First-principles data

Crystal  Symmetry  Method  Density of states within about 0.4 eV of the Fermi level [states/eV per atom]
W3GeSi5  Cm  PBE  0.165